Simulation summary

r2SCAN meta-GGA run on CeBi2Cu2O4S2 (space group I4/mmm) finished: minimum bismuth–oxygen bond distance d_min = 2.29 Å, minimum cerium–oxygen bond distance d_min = 2.38 Å, minimum copper–sulfur bond distance d_min = 2.38 Å
r2SCAN meta-GGA run on Sc₂MoNi₉ (space group P4/mmm, tetragonal) finished: minimum molybdenum–nickel bond distance d_min = 2.50 Å, first-neighbor distance r(Ni–Ni) = 2.50 Å, minimum scandium–nickel bond distance d_min = 2.56 Å
r2SCAN meta-GGA run on TbZnSn2 (space group P4/nmm) finished: minimum zinc–tin bond distance d_min = 2.79 Å, first-neighbor distance r(Sn–Sn) = 3.06 Å, minimum terbium–tin bond distance d_min = 3.14 Å
r2SCAN meta-GGA run on Mg₄Cu₂In₅ (space group P2/m, monoclinic) finished: first-neighbor distance r(Cu–Cu) = 2.54 Å, minimum magnesium–copper bond distance d_min = 2.70 Å, minimum copper–indium bond distance d_min = 2.75 Å, first-neighbor distance r(In–In) = 3.03 Å
r2SCAN+U run on Ag₃NpI₂Br₆ (space group C2/m, monoclinic) finished: minimum neptunium–bromine bond distance d_min = 2.78 Å, minimum silver–iodine bond distance d_min = 2.82 Å
r2SCAN meta-GGA run on Ca₂AgSn (space group P4/mmm, tetragonal) finished: minimum calcium–silver bond distance d_min = 3.26 Å, minimum calcium–tin bond distance d_min = 3.26 Å
r2SCAN+U+rVV10 run on RbPbMn₂I₈ (space group P3̄, trigonal) finished: minimum manganese–iodine bond distance d_min = 2.66 Å, minimum lead–iodine bond distance d_min = 3.14 Å, minimum rubidium–iodine bond distance d_min = 4.15 Å
r2SCAN+rVV10 run on Rb3OBr (space group Pm-3m) finished: minimum rubidium–oxygen bond distance d_min = 2.71 Å, minimum rubidium–bromine bond distance d_min = 3.84 Å
r2SCAN meta-GGA run on Ti2Pt3Al (space group Cmmm) finished: minimum platinum–aluminum bond distance d_min = 2.67 Å, minimum titanium–platinum bond distance d_min = 2.67 Å
r2SCAN+rVV10 run on CsAgYBr5 (space group C2/c) finished: minimum silver–bromine bond distance d_min = 2.68 Å, minimum yttrium–bromine bond distance d_min = 2.77 Å, minimum cesium–bromine bond distance d_min = 3.51 Å
r2SCAN+rVV10 run on CaSO₄·2H₂O gypsum finished: minimum hydrogen–oxygen bond distance d_min = 0.97 Å, minimum sulfur–oxygen bond distance d_min = 1.48 Å, minimum calcium–oxygen bond distance d_min = 2.32 Å
r2SCAN meta-GGA run on NaTbSi₂O₆ (space group P2₁/c, monoclinic) finished: minimum silicon–oxygen bond distance d_min = 1.59 Å, minimum terbium–oxygen bond distance d_min = 2.23 Å, minimum sodium–oxygen bond distance d_min = 2.31 Å
r2SCAN+rVV10 run on NaInI2 (space group R3m) finished: minimum sodium–iodine bond distance d_min = 3.19 Å, minimum indium–iodine bond distance d_min = 3.47 Å
r2SCAN+rVV10 run on TlAgCa₂Br₆ (space group R3, rhombohedral) finished: minimum calcium–bromine bond distance d_min = 2.85 Å, minimum silver–bromine bond distance d_min = 2.86 Å, minimum thallium–bromine bond distance d_min = 3.16 Å
r2SCAN+rVV10 run on Y₆GaTe₃Se₂ (space group C2/m, monoclinic) finished: minimum yttrium–gallium bond distance d_min = 2.82 Å, minimum yttrium–selenium bond distance d_min = 2.91 Å, minimum yttrium–tellurium bond distance d_min = 3.09 Å
r2SCAN meta-GGA run on SrRh₄Sn₂ (space group P4₂/mnm, tetragonal) finished: first-neighbor distance r(Rh–Rh) = 2.64 Å, minimum rhodium–tin bond distance d_min = 2.67 Å, minimum strontium–tin bond distance d_min = 3.15 Å
r2SCAN+rVV10 run on CePa3Se8 (space group R-3m) finished: minimum protactinium–selenium bond distance d_min = 2.82 Å, minimum cerium–selenium bond distance d_min = 3.03 Å
r2SCAN meta-GGA run on FePd₃Cu (space group Cmcm, orthorhombic) finished: minimum iron–palladium bond distance d_min = 2.58 Å, minimum palladium–copper bond distance d_min = 2.59 Å
r2SCAN meta-GGA run on PdAuO2 (space group P63/mmc) finished: minimum gold–oxygen bond distance d_min = 2.02 Å, minimum palladium–oxygen bond distance d_min = 2.11 Å
r2SCAN meta-GGA run on BaAu5In2 (space group Immm) finished: minimum gold–indium bond distance d_min = 2.71 Å, minimum barium–gold bond distance d_min = 3.46 Å
r2SCAN meta-GGA run on MnRuRh₆ (space group P4/mmm, tetragonal) finished: first-neighbor distance r(Rh–Rh) = 2.65 Å, minimum ruthenium–rhodium bond distance d_min = 2.67 Å, minimum manganese–rhodium bond distance d_min = 2.69 Å
r2SCAN+U+rVV10 run on MgCo₅MnO₁₂ (space group P1, triclinic) finished: minimum cobalt–oxygen bond distance d_min = 1.83 Å, minimum manganese–oxygen bond distance d_min = 1.87 Å, minimum magnesium–oxygen bond distance d_min = 2.10 Å
r2SCAN+rVV10 run on Cs₂HF (space group R3̄m, rhombohedral) finished: minimum cesium–fluorine bond distance d_min = 2.99 Å, minimum cesium–hydrogen bond distance d_min = 3.11 Å
r2SCAN meta-GGA run on MgIr4ZnGa2 (space group P4/mmm) finished: minimum iridium–gallium bond distance d_min = 2.60 Å, minimum iridium–zinc bond distance d_min = 2.60 Å, minimum magnesium–iridium bond distance d_min = 2.64 Å
r2SCAN meta-GGA run on Hf₄Zn (space group I4/mmm, tetragonal) finished: minimum hafnium–zinc bond distance d_min = 2.88 Å, first-neighbor distance r(Hf–Hf) = 3.10 Å
r2SCAN meta-GGA run on Ni₅AlP (space group P4/mmm, tetragonal) finished: minimum nickel–phosphorus bond distance d_min = 2.21 Å, minimum nickel–aluminum bond distance d_min = 2.51 Å, first-neighbor distance r(Ni–Ni) = 2.51 Å
r2SCAN meta-GGA run on CsRuV₂O₈ (space group C2/m, monoclinic) finished: minimum vanadium–oxygen bond distance d_min = 1.62 Å, minimum ruthenium–oxygen bond distance d_min = 1.92 Å, minimum cesium–oxygen bond distance d_min = 3.19 Å
r2SCAN meta-GGA run on Ag₆InO₈(NO₃) (space group Fmm2, orthorhombic) finished: minimum nitrogen–oxygen bond distance d_min = 1.25 Å, minimum silver–oxygen bond distance d_min = 2.06 Å, minimum indium–oxygen bond distance d_min = 2.34 Å
r2SCAN meta-GGA run on TiPTe (space group Immm) finished: first-neighbor distance r(P–P) = 2.19 Å, minimum titanium–phosphorus bond distance d_min = 2.56 Å, minimum titanium–tellurium bond distance d_min = 2.84 Å
r2SCAN meta-GGA run on SrYGa (space group Pnma, orthorhombic) finished: minimum yttrium–gallium bond distance d_min = 2.96 Å, minimum strontium–gallium bond distance d_min = 3.26 Å
r2SCAN+U run on NaFe(AsO4)F (space group C2/c) finished: minimum arsenic–oxygen bond distance d_min = 1.69 Å, minimum iron–fluorine bond distance d_min = 1.96 Å, minimum sodium–fluorine bond distance d_min = 2.22 Å
r2SCAN meta-GGA run on ZrTaSb (space group I4/mmm, tetragonal) finished: first-neighbor distance r(Ta–Ta) = 2.91 Å, minimum tantalum–antimony bond distance d_min = 2.92 Å, minimum zirconium–antimony bond distance d_min = 2.94 Å